First-principles data

According to TPSS, Ti2HfCN2 [P3m1] has an E_f of -1.56 eV/atom.
According to DFT-LDA, a freestanding sheet of ordered GeS1.5Se0.5 (remark: doubtful: it includes the strain energy of another functional's geometry) has an E_f of -0.26 eV/atom.
According to DFT (PBE), PdNiSi2 [P21/m] has an E_f of -0.50 eV/atom.
At the DFT (PBEsol) level, La2YTaO7 [Cmmm] (remark: doubtful: it includes the strain energy of another functional's geometry) shows an E_f of -3.34 eV/atom.
At the r2SCAN+rVV10 level, NaBiTi2O6 [R3] (remark: doubtful: it includes the strain energy of another functional's geometry) shows an E_f of -2.74 eV/atom.
At the optB88-vdW level, VZr7N8 [P-3m1] (remark: doubtful: it includes the strain energy of another functional's geometry) shows an E_f of -1.75 eV/atom.
At the DFT (PBE) level, AgLiClBr [P3m1] (remark: doubtful: it includes the strain energy of another functional's geometry) shows an E_f of -1.22 eV/atom.
According to DFT (PBE), RuCoSi4 [R-3m] has an E_f of -0.31 eV/atom.